DFT results

[RPBE + harmonic transition-state theory on rescaled rev-vdW-DF2 geometries and vibrations] outward hopping of O atoms at the IrAl(110) surface with Al/Ir termination, 5.9 oxygen adatoms per square nanometer (3 per cell), all left on the surface but the most weakly bound, which reaches its best buried site no deeper than 2.15 Å from its best site 2.15 to 4.3 Å down (remark: not checked against measurements; a whole plane shifted sideways, so it may depend on the slab's size; the saddle leads to a state with another adatom moved): decimal logarithm of the rate constant k in reciprocal seconds at 200 °C = 6.3, decimal logarithm of the rate constant k in reciprocal seconds at 300 °C = 7.5, decimal logarithm of the rate constant k in reciprocal seconds at 400 °C = 8.3
[RPBE + harmonic transition-state theory on rescaled rev-vdW-DF2 geometries and vibrations] fluorine in-diffusion at the Al-terminated (001) surface of θ-CuAl₂, 1.4 F nm⁻², initial state: lowest-energy site ≤ 2.15 Å deep, final state: lowest-energy site 2.15–5 Å deep (remark: not checked against measurements): decimal logarithm of the rate constant k in reciprocal seconds at 200 °C = 8.0, decimal logarithm of the rate constant k in reciprocal seconds at 300 °C = 8.9, decimal logarithm of the rate constant k in reciprocal seconds at 400 °C = 9.5
[r2SCAN+rVV10 + harmonic transition-state theory on rescaled rev-vdW-DF2 geometries and vibrations] inward hopping of B at the Al termination of Al₃Ti(110), 1.4 B nm⁻², initial state: lowest-energy site ≤ 2.15 Å deep, final state: lowest-energy site 2.15–5 Å deep (remark: not checked against measurements): decimal logarithm of the rate constant k in reciprocal seconds at 200 °C = -3.0, decimal logarithm of the rate constant k in reciprocal seconds at 300 °C = -0.2, decimal logarithm of the rate constant k in reciprocal seconds at 400 °C = 1.8
[RPBE + harmonic transition-state theory on rescaled rev-vdW-DF2 geometries and vibrations] inward transport of H at the Al-terminated γ-TiAl(110) surface, indices of the four-atom cell, 1.5 H atoms/nm², from its most stable site up to 2.15 Å deep to that 2.15 to 5 Å deep, no tunneling (remark: not checked against measurements): decimal logarithm of the rate constant k in reciprocal seconds at 200 °C = 7.4, decimal logarithm of the rate constant k in reciprocal seconds at 300 °C = 8.4, decimal logarithm of the rate constant k in reciprocal seconds at 400 °C = 9.0